Computed values

Q: What does r2SCAN give for La<sub>3</sub>BiO<sub>6</sub> (R-3)?
A: The mean high-frequency relative permittivity is 4.496, the orientationally averaged refractive index in the long-wavelength limit is 2.120 and the signed birefringence (n<sub>ε</sub> − n<sub>ω</sub>) is -0.048.

Q: What does r2SCAN give for Na2H2ClF3 (Pm)?
A: The mean high-frequency relative permittivity is 1.918 and the orientationally averaged refractive index in the long-wavelength limit is 1.385.

Task: estimate the r2SCAN+D3(BJ)-ATM result for LuO2 (C2/m).
Answer: mean high-frequency relative permittivity 3.973 and orientationally averaged refractive index in the long-wavelength limit 1.993

Task: estimate the r2SCAN+D3(BJ)-ATM result for Cd<sub>5</sub>MgS<sub>4</sub>Te<sub>2</sub> (Pmm2) (remark: doubtful).
Answer: mean high-frequency relative permittivity 5.855 and orientationally averaged refractive index in the long-wavelength limit 2.420

Task: estimate the PBEsol result for Cs<sub>2</sub>Na<sub>2</sub>Mg<sub>4</sub>SbAs<sub>3</sub> (I4mm) (remark: doubtful).
Answer: mean high-frequency relative permittivity 7.553 and orientationally averaged refractive index in the long-wavelength limit 2.748

Q: What does r2SCAN+D4 give for Ca4BiS2I (I4/mmm)?
A: The mean high-frequency relative permittivity is 6.131 and the orientationally averaged refractive index in the long-wavelength limit is 2.476.

Q: What does PBEsol give for Zn2Ga2O5 (R3m) (remark: doubtful)?
A: The mean high-frequency relative permittivity is 4.599 and the orientationally averaged refractive index in the long-wavelength limit is 2.145.

Task: estimate the r2SCAN result for Mg4ZnS2Se3 (Imm2).
Answer: mean high-frequency relative permittivity 4.389 and orientationally averaged refractive index in the long-wavelength limit 2.095

Q: What does PBEsol give for Sn<sub>3</sub>GeRuP<sub>4</sub> (P1) (remark: doubtful)?
A: The mean high-frequency relative permittivity is 20.67 and the orientationally averaged refractive index in the long-wavelength limit is 4.546.

Q: What does r2SCAN give for Ge2AlGa3O8 (P1)?
A: The mean high-frequency relative permittivity is 3.419 and the orientationally averaged refractive index in the long-wavelength limit is 1.849.

Task: estimate the LDA result for barium zirconium sulfide (BaZrS<sub>3</sub>) (Pm-3m) (remark: doubtful).
Answer: mean high-frequency relative permittivity 12.18 and orientationally averaged refractive index in the long-wavelength limit 3.490

Task: estimate the PBEsol result for Na<sub>2</sub>HgSnSe<sub>2</sub>S<sub>2</sub> (C2) (remark: doubtful).
Answer: mean high-frequency relative permittivity 5.630 and orientationally averaged refractive index in the long-wavelength limit 2.373

Q: What does r2SCAN+D3(BJ) give for Na<sub>2</sub>PtSe<sub>2</sub> (Cmc2<sub>1</sub>)?
A: The mean high-frequency relative permittivity is 6.589 and the orientationally averaged refractive index in the long-wavelength limit is 2.567.

Task: estimate the PBEsol result for Mg<sub>4</sub>ZnS<sub>2</sub>Te<sub>3</sub> (Imm2).
Answer: mean high-frequency relative permittivity 5.694 and orientationally averaged refractive index in the long-wavelength limit 2.386

Q: What does PBEsol give for NaAlPoTe (Ima2) (remark: doubtful)?
A: The mean high-frequency relative permittivity is 9.213 and the orientationally averaged refractive index in the long-wavelength limit is 3.035.

Task: estimate the r2SCAN+D4 result for Ba2Sr2AsSbBr2 (P2/m) (remark: doubtful).
Answer: mean high-frequency relative permittivity 5.451 and orientationally averaged refractive index in the long-wavelength limit 2.335

Task: estimate the AM05 result for In<sub>3</sub>NbS<sub>4</sub> (I-43m).
Answer: mean high-frequency relative permittivity 8.781, orientationally averaged refractive index in the long-wavelength limit 2.963 and signed birefringence (n<sub>ε</sub> − n<sub>ω</sub>) 0.000

Task: estimate the HLE16 result for YTl2BiS4 (P2/m).
Answer: mean high-frequency relative permittivity 7.061 and orientationally averaged refractive index in the long-wavelength limit 2.657

Q: What does r2SCAN give for TiGeN<sub>2</sub>O (Cc)?
A: The mean high-frequency relative permittivity is 4.584 and the orientationally averaged refractive index in the long-wavelength limit is 2.141.

Q: What does PBEsol give for MgCdGe<sub>2</sub>P<sub>3</sub>As (P1) (uniaxial ε_[010] = +4.5%, ε<sub>⊥</sub> = 0) (remark: doubtful)?
A: The mean high-frequency relative permittivity is 12.55 and the orientationally averaged refractive index in the long-wavelength limit is 3.542.

Task: estimate the r2SCAN result for CaSnF<sub>6</sub> (C2/m).
Answer: mean high-frequency relative permittivity 1.837 and orientationally averaged refractive index in the long-wavelength limit 1.355

Task: estimate the r2SCAN result for Cs<sub>3</sub>SbF<sub>6</sub> (R3).
Answer: mean high-frequency relative permittivity 2.366, orientationally averaged refractive index in the long-wavelength limit 1.538 and signed birefringence (n<sub>ε</sub> − n<sub>ω</sub>) -0.016

Q: What does HLE16 give for Na<sub>2</sub>PdF<sub>6</sub> (P-3m1)?
A: The mean high-frequency relative permittivity is 2.405, the orientationally averaged refractive index in the long-wavelength limit is 1.551 and the signed birefringence (n<sub>ε</sub> − n<sub>ω</sub>) is -0.112.

Task: estimate the HLE16 result for Cs4TlBr5 (I4) (+0.5% biaxial strain in the (001) plane).
Answer: mean high-frequency relative permittivity 2.247, orientationally averaged refractive index in the long-wavelength limit 1.499 and signed birefringence (n<sub>ε</sub> − n<sub>ω</sub>) -0.002